formula; case; functional; remark; trap charge state in equilibrium with EF at Ev of 4H-SiC [e]; q at EF = E_CBM (4H-SiC) [e]
substitutional N on the C site with added H near the SiO₂/4H-SiC{0001} interface; 4H-SiC(0001) Si-face/SiO₂, interface no. 1, 3.9 Å on the semiconductor side; r2SCAN; "one site in one model; shallow levels aren't counted; the passivant doesn't stay bonded at the defect; its depth differs with its charge"; 2; 0.00